Simulation summary

We ran AMSET without the carriers' screening of phonons (r2SCAN's bands fitted to HSE06's, with spin-orbit coupling) on NaBaBi in P6̄2m and found that its mobility of holes at 300 K by AMSET is 73 cm²/(V s), its peak power factor with holes at 300 K by AMSET is 2.1 μW/(cm K²), its Seebeck coefficient with 10¹⁹ holes per cm³ at 300 K by AMSET is 164 μV/K, its peak figure of merit with holes at 300 K for an assumed lattice is 0.06, its mobility of holes at 300 K by AMSET along the second-best axis is 30 cm²/(V s) and its rate at which polar phonons scatter holes in the pure crystal at 300 K is 79.6 per ps.

When PrNdTe₂ in R3m is calculated with r2SCAN+rVV10 (remark: 4f moments left out), the magnetic moment is 0.00 μB per atom.

When the (10-10) surface of Li6Pd5As in P-62m is calculated with r2SCAN, the work function is 3.36 eV.

When Au₂Be₃ in P4̄c2 is calculated with a learned potential, on a structure that the potential relaxed and DFT didn't, the volume by a learned potential, on a structure that it relaxed and DFT didn't is 12.54 Å³ per atom, the formation energy by a learned potential, on a structure that it relaxed and DFT didn't is 0.016 eV per atom and the energy above rivals by a learned potential, on a structure that it relaxed and DFT didn't is 155 meV per atom.

We ran r2SCAN+rVV10 on a (102) slab of famatinite InGa₃As₄ and found that its surface energy is 0.79 J/m².

When BaBi3O4SeI in Pmn21 is calculated with r2SCAN, the magnetic moment is 0.00 μB per atom.

We ran r2SCAN on Cs₂ZnAlAs₂I in I4̄m2 and found that its volume is 31.6 Å³ per atom.

We ran a fit to the RPA's screening (on r2SCAN's bands) on HfSnO₄ in Pmn2₁ and found that its inverse range of the screening is 1.45 Å⁻¹.

We ran r2SCAN on Cu₂Si₃B₂S₁₀ in C222 and found that its bulk modulus is 66 GPa.

We ran strained cells' levels (r2SCAN, without spin-orbit coupling) on Pb₃Ge₁₀Te₁₀S₃ in R3 (temperature: 300, bands: hse06, carriers: holes, doping: 19) and found that its holes' deformation potential is 3.1 eV.

When Cs3InSb2 in C2/m is calculated with r2SCAN, the volume is 51.8 Å³ per atom.

When tungsten digermanide in I4/mmm is calculated with r2SCAN, the volume is 15.1 Å³ per atom.

When ScTiTe2 in P-3m1 is calculated with r2SCAN, the spin polarisation of the current, negative for the minority spin is 0.00 %, the lowest plasma frequency of any direction is 1.73 eV, the highest plasma frequency of any direction is 2.05 eV, the resistivity times mean free path is 36.1 10⁻¹⁶ Ω m², the resistivity times mean free path, along the best axis is 32.7 10⁻¹⁶ Ω m² and the resistivity times mean free path, along the worst axis is 45.7 10⁻¹⁶ Ω m².

We ran Boltzmann equation in r2SCAN+rVV10 on Se₈S in P1 (temperature: 300) (remark: relaxed again to a volume 8% smaller than its try's) and found that its mean lattice thermal conductivity at 300 K by the Boltzmann equation in r2SCAN is 1.36 W/(m K), its lattice thermal conductivity in its worst direction at 300 K by the Boltzmann equation in r2SCAN is 0.62 W/(m K), its ratio of the best direction's lattice thermal conductivity to the worst's at 300 K by the Boltzmann equation in r2SCAN is 4.44, its mean width of the phonons, as a share of their frequency, at 300 K by the Boltzmann equation in r2SCAN is 3.19 % and its share of the lattice thermal conductivity that is tunnelling between modes at 300 K by the Boltzmann equation in r2SCAN is 11.30 %.

When Zn₇BeTe₈ in F4̄3m is calculated with r2SCAN+rVV10, the magnetic moment is 0.00 μB per atom.

We ran HSE06 on Ba₂GaNbN₄ in Cmc2₁ and found that its volume is 17.9 Å³ per atom.